Simulation summary

Compound; Symmetry; Case; Method; Remark; Result
Sr2Ga2O5; Pbca; (010)-oriented surface, Sr termination above a half layer of Sr and O; r2SCAN; -; specific surface energy 1.13 J/m^2
InAlAs2; R3m; interstitial H; HSE06; -; "(+/-) defect level above the top of the valence band 0.62 eV; (+/-) defect level below the bottom of the conduction band 0.76 eV"
Fe2CoGe; F-43m; (100) surface, ending in FeCo over FeGe; r2SCAN; -; WF 3.88 eV
bromellite (BeO); -; boron substituting for beryllium neighboring boron substituting for beryllium; r2SCAN; "the host may rearrange around B_Be–B_Be(-4); B_Be–B_Be(-4) may not be converged"; E_bind (energy cost of separating the pair) for B(Be)^{3-} + B(Be)^{-} -> (B(Be)-B(Be))^{4-} 2.69 eV
Cs2PaF7; C2/c; (20-1)-oriented surface, F termination above F, from the bulk band edges; HSE06; -; EA 3.42 eV
MgHg2S3; Imm2; sulfur self-interstitial; r2SCAN+rVV10 with HSE06 band edges; -; "number of singly occupied orbitals in the +3 charge state 1; number of singly occupied orbitals in the +2 charge state 0.00; number of singly occupied orbitals in the 0 charge state 0.00"
WSe2; P-6m2; -; r2SCAN+rVV10; -; "energy of exfoliation 14.6 meV Å⁻²; exfoliation energy per atom 46 meV atom⁻¹; exfoliation energy from a more stable stacking 22.5 meV Å⁻²; monolayer ionization energy 5.35 eV"
Pr11Ni4In9; Cmmm; (010) surface, ending in 2 In over 2 Pr; r2SCAN; -; specific surface energy 1.12 J/m^2
ordered Mg0.5Cd0.5SiAs2; I-4; vacancy on the arsenic sublattice, in the growth that favours it most; r2SCAN with HSE06 band edges; -; defect formation energy with EF halfway between the VBM and CBM 2.58 eV
Zr3Ru3Ge2Si; P-62m; (10-10)-oriented surface, Zr termination above Ge; r2SCAN; -; perpendicular relaxation of the outermost zirconium atoms away from the slab's central plane -0.18 Å
SrMg2InGe; I4mm; (101) surface, ending in Mg over In and, on the other side, ending in Sr over Mg; r2SCAN; -; "mean surface excess energy per unit area 0.84 J/m^2; mean surface stress (fxx + fyy)/2 (tension positive) 0.3 N/m"
ZnNiP4O12; C2/c; (100)-oriented surface, O termination above O and O, from the bulk band edges; HSE06; -; IP 9.87 eV
ZnSnP14; Pnma; hydrogen at an interstitial site, in the growth that favours it most; r2SCAN with HSE06 band edges; -; "E_form at the VBM (q = +1) 0.22 eV; E_form at the VBM (q = 0) 2.02 eV; E_form at the VBM (q = -1) 3.02 eV"
SrAgP; P6_3/mmc; (0001)-oriented surface, a half layer of Sr termination above AgP; r2SCAN; The ionisation energy lies outside the usual range, so it may be wrong; WF 1.65 eV
Y2CoCrO6; P2_1/c; (010)-oriented surface, 2 O termination above Y, from the bulk band edges; HSE06; -; EA 3.22 eV
alpha-CuInSe2; -; magnesium substituting for copper, in the growth that favours it most; r2SCAN with HSE06 band edges; further charges may be stable; "E_form at the VBM (q = +1) -0.38 eV; E_form at the VBM (q = 0) 0.37 eV"
Na2Al2Si3O10·2H2O; Fdd2; (100)-oriented surface, a half layer of O termination above SiOH, a half layer of O and O, from the bulk band edges; HSE06; -; IP 8.24 eV
C49 ZrSi2; -; neutral vacancy on the zirconium sublattice, Zr-rich; r2SCAN; -; "unrelaxed formation energy E_f 4.25 eV; change in total magnetic moment 0.0 μB"
Sr3Cu2Ga4; C2/m; (100)-oriented surface, a half layer of Sr termination above Ga; r2SCAN; -; specific surface energy 0.80 J/m^2
α-Al2O3; R-3c; vacancy of O next to interstitial H; r2SCAN; the atom fills the vacancy; "(3+/+) defect level above the top of the valence band 1.08 eV; (+/-) defect level above the top of the valence band 6.21 eV"
CaPdF4; I4/mcm; (112) surface, ending in F over 2 F, from the bulk band edges; r2SCAN; -; EA 5.72 eV
Mg2HgTe3; Cc; mercury-on-magnesium antisite, site 4a at 0 0.08 0, in the growth that favours it most; r2SCAN+rVV10 with HSE06 band edges; further charges may be stable; defect formation energy with EF halfway between the VBM and CBM -0.01 eV
Nd2AlGe6; C2/m; (001)-oriented surface, 4 Ge termination above Al; r2SCAN; -; scalar surface stress ½ Tr f (positive if tensile) 1.4 N/m
ScGe2; Cmcm; (021)-oriented surface, Ge termination above Ge and Sc; r2SCAN; -; scalar surface stress ½ Tr f (positive if tensile) 1.5 N/m